Simulation summary

## cubic perovskite potassium trifluorocobaltate(II)
DFT-LDA results
remark: not the ground state
magnetization M: 0.00 μB/atom

## CoPdPt [I4mm]
vdW-DF-C09 results
magnetization M: 0.86 μB/atom

## CrBr2 [C2/m], at 6 GPa
rVV10 results
remark: not the ground state
magnetization M: 1.33 μB/atom

## tetragonal MnFePd6 [P4/mmm]
MS2 results
magnetization M: 1.18 μB/atom

## orthorhombic Co2PtPd [Pmmm]
DFT (PBE) results
magnetization M: 1.10 μB/atom

## MnFeNi4Pd2 [P-4m2]
r2SCAN meta-GGA results
magnetization M: 1.33 μB/atom

## orthorhombic MnCu3 [Cmmm], under uniaxial strain of -0.75% in the [010] direction
DFT (PBE) results
remark: not the ground state
magnetization M: 0.91 μB/atom

## monoclinic Ti3TaO8 [P2/m]
r2SCAN meta-GGA results
magnetization M: 0.08 μB/atom